Computed values

PBEsol ΔSCF on r²SCAN+rVV10 geometries run on bare Pt(111) slab, surface Pt atom (bonded to 9 Pt, and to C of the adsorbate; 0.2 Å above the adsorbate-free surface's top heavy atom; Pt-Pt 2.73 to 2.96 Å, Pt-adsorbate C 2.05 Å; one of 4 alike) beside reacted Mo(CO)6 (split into C5MoO5 (on Pt) and CO (on Pt)), θ = 0.94 nm⁻² (remark: its lab check passed, but had no case like this; other products may be lower) finished: E_B(Pt 4f7/2) (E_F = 0, calibrated to one experimental line) = 71.19 eV, Pt 4f7/2 binding energy shift relative to the substrate peak = 0.12 eV